Calculated properties

## K6FeSb5S12 in C2
r2SCAN+rVV10 results
elastic shear modulus: 9 GPa
Young modulus: 23 GPa

## Sr2GdOsO6 in C2/m
r2SCAN results
elastic shear modulus: 56 GPa
Young modulus: 149 GPa